Simulation summary

| formula | symmetry | system | theory | work function [eV] |
|---|---|---|---|---|
| BiPb3Pt | P4_2/mnm, No. 136 | (210) slab, Bi termination above a half layer of Pb, Pt and Pb | r²SCAN+rVV10 | 4.0 |